Computed values

formula  symmetry  case  theory  remark  result  experiment
strontium lead zirconium oxide SrPbZr2O6  Pmm2, #25  -  GW (G₀W₀@PBEsol)  -  calculated smallest direct gap 4.460 eV  -
perovskite CrLuO3  -  at a pressure of 9 GPa  LDA+U  not the ground state  net magnetic moment 0.60 μB per atom  -
WO2F2  Pmc2_1, #26  +1% (100) biaxial strain  rev-vdW-DF2  -  strain normal to the (100) plane -0.260 %  -
ScSb2S4I  P4/mmm, #123  -  PET-MAD-S 1.6 (machine-learned potential)  without LO-TO splitting  highest zone-center phonon frequency 280 cm⁻¹  -
Cd2Na4CS2  P4/mmm, #123  using the Na4Mg2CS2 cell parameters  DFT-PBEsol  -  density of states within about 0.2 eV of the Fermi level 0.382 states/eV per atom  -
Pd3Fe intermetallic  Pmmn, #59  -  DFT-PBE  -  density of states within about 0.2 eV of the Fermi level 0.659 states/eV per atom; spin polarisation near the Fermi level -50.15 %; largest spin moment on one atom 3.255 μB; energy relative to the Pm-3m structure 3.32 meV/atom  Pd3Fe (Pm-3m): ordered moment = 3 μB (for Fe, atomically ordered, neutron diffraction)
potassium zinc hydride K3ZnH5  I4/mcm, #140  -0.75% (001) biaxial strain  DFT-PBEsol  -  strain normal to the (001) plane 0.478 %  -
Sr2HfFeO6  Fm-3m  +1.6% biaxial strain in the (001) plane  DFT-r2SCAN  -  mean in-plane stress, positive in tension 0.098 GPa  -
hafnium molybdenum vanadium carbide HfMoVC2  R3m, #160  -  PET-OMat-S (machine-learned potential)  -  shear modulus (Hill average) 116.4 GPa; Young's modulus (Hill average) 296.8 GPa; elastic constant C11 403.1 GPa; elastic constant C12 109.5 GPa; elastic constant C13 138.5 GPa; elastic constant C33 404.3 GPa  -
TiPtS4  P3m1  -  DFT (LDA)  -  calculated band gap 0.00 eV  -
titanium cobalt nickel silicide Ti2Co2NiSi4  P3m1, #156  -1.5% (11-20) biaxial strain  DFT-PBEsol  -  density of states within about 0.2 eV of the Fermi level 0.603 states/eV per atom; energy relative to the unstrained cell 5.193 meV/atom; mean in-plane stress, positive in tension -3.450 GPa  -
TiTa2Co9  P4/mmm  -  LAK  -  density of states within about 0.4 eV of the Fermi level 0.752 states/eV per atom  -
Pt4FeAl3 intermetallic  P3m1, #156  -  DFT-PBEsol  -  density 13.27 g/cm³; mean distance to the nearest neighbour 2.561 Å; lattice constant a 2.847 Å; lattice constant c 16.35 Å; mean distance from the Fe site to its 12 nearest neighbours 2.723 Å  -
BaFe2S4  I4/m  -1.5% uniaxial strain along [001]  DFT (LDA)  doubtful: the average over energy may be far from the value at the Fermi level itself, and can even change the other way  density of states within about 0.2 eV of the Fermi level 0.609 states/eV per atom  -
zirconium tungsten carbide Zr4WC5  R-3m, #166  uniaxial ε_[0001] = +3%, ε_⊥ = 0  DFT-PBEsol  -  mean distance to the nearest neighbour 2.303 Å; shortest distance from W to its first shell of neighbours 2.232 Å; longest distance from W to its first shell of neighbours 2.232 Å  -
zinc-blende GaBi  F-43m  -3% biaxial strain in the (110) plane  DFT-PBE  -  density 7.154 g/cm³; mean distance to the nearest neighbour 2.747 Å; shortest distance from Bi to its first shell of neighbours 2.747 Å; longest distance from Bi to its first shell of neighbours 2.776 Å; strain normal to the (110) plane 2.317 %  -